Computed values

[r2SCAN meta-GGA] Rh3PdGa4 (Pmmm): palladium electric field gradient (V_zz) = 2.68 ×10²¹ V/m², quadrupole asymmetry parameter for palladium = 0.02, magnitude of the Pd quadrupole coupling constant = 42.8 MHz, highest Pd NQR frequency = 12.8 MHz
[r2SCAN meta-GGA] Mg3B7O13S (I-4c2): distance to the convex hull = 43 meV/atom, E_coh = 6.27 eV atom⁻¹, ρ_calc = 2.95 g/cm^3
[r2SCAN meta-GGA] MgNi6In5 (Immm): volume-normalized absorption cross section of a small nanosphere in water (400–700 nm) = 19 μm²/μm³, volume-normalized absorption cross section of a small nanosphere in water (700–1350 nm) = 10 μm²/μm³
[r2SCAN+rVV10] Cs2HgPtCl6 (I4/mmm): ab-plane effective electron mass = 1.1 m0, m_e* along c = 0.21 m0
[r2SCAN+rVV10] Ba2YTe3 (C2/m): resistivity × MFP, worst axis = 37.7 ×10⁻¹⁶ Ω m²
[r2SCAN meta-GGA] LiBi3O4Cl2 (Amm2): volume = 18.1 Å3/atom
[r2SCAN+rVV10] Ca2LaCuSe4 (Cmcm): bandgap pressure coefficient α_P = -16.0 meV/GPa, calculated volume deformation potential of the band gap a_V = 0.97 eV, calculated dE_g^dir/d ln V = 0.35 eV, hydrostatic bulk modulus = 60.5 GPa
[r2SCAN meta-GGA] Ta7B4C4 (Immm): free-carrier plasma energy without interband screening = 4.11 eV, lowest of the three principal unscreened plasma energies = 1.97 eV, energy of the lowest-lying plasmon = 23.79 eV, α_s (opaque sample) = 43 %, luminous transmittance T_lum for a 10 nm thin film = 15 %, spectral width of the hyperbolic regime = 0.00 eV
[r2SCAN meta-GGA] YAu2Zn5 (Immm) (remark: metallic, and in good metals electrons carry most of the heat): B/G = 3.26, longitudinal sound velocity = 3.80 km/s, shear wave velocity = 1.77 km/s, average sound velocity = 2.00 km/s, Debye temperature = 228 K, κ_L,min = 0.60 W/m-K
[r2SCAN meta-GGA] MnPt5Bi (P4/mmm): average atomic basin volume of manganese from Bader analysis = 9.5 Å3, average atomic basin volume of platinum from Bader analysis = 18.5 Å3, average atomic basin volume of bismuth from Bader analysis = 20.8 Å3
[r2SCAN+rVV10] NaHfVSe4 (Cm): volume = 24.4 Å3/atom
[HSE06 hybrid DFT] La3Ag3Sb4 (I-43d): calculated smallest direct band-gap energy E_g,dir = 0.93 eV, calculated E_g^SOC = 0.67 eV, calculated lowest direct energy gap with spin–orbit effects = 0.81 eV